Simulation summary

Calculations on the reaction SiHCl3(g) + H* → SiHCl2* + HCl(g) (exchange with a surface group; the two bonds swap partners) at a surface Si atom on H-covered Si(110) (1.25 nm² cell) with rev-vdW-DF2//r²SCAN+rVV10 (remark: not checked against measurements) yield an E_ads before reaction (negative = bound) of -0.27 eV, a reaction energy from separated reactants to separated products of 0.71 eV, a reaction energy ΔE, separated reactants → adsorbed products (before desorption) of 0.49 eV and an energy needed to release the adsorbed product into the gas phase of 0.22 eV.
Calculations on the etch step (*O)2Si(OH)2 + HCl(g) → (*O)SiCl(OH)2 + *OH (HCl breaking the Si-O back bond) on α-quartz SiO2(0001) with 9.7 geminal silanols per nm² (1.44 nm² cell) with HSE06-D3(BJ)//r²SCAN+rVV10 (remark: not checked against measurements) yield an E_ads before reaction (negative = bound) of -0.25 eV, an energy of the product relative to the separated reactants of 1.00 eV and a reaction energy relative to the separated reactants, at the most favorable site found of 0.40 eV.